Computed values

DFT (r2SCAN) predicts that InSb (indium antimonide) [F-43m, cubic] ([110] tensile deformation with full transverse and shear relaxation) has a distance between the In-Sb neighbours that the load stretches most (at 12.5% tensile strain) of 2.962 Å, a distance between the In-Sb neighbours that the load stretches most (at 15% tensile strain) of 2.990 Å, a distance between the In-Sb neighbours that the load stretches most (at 17.5% tensile strain) of 3.019 Å, a distance between the In-Sb neighbours that the load stretches most (at 20% tensile strain) of 3.047 Å, a distance between the In-Sb neighbours that the load stretches most (at 22.5% tensile strain) of 3.066 Å and a distance between the In-Sb neighbours that the load stretches most (at 23.8% tensile strain) of 3.075 Å.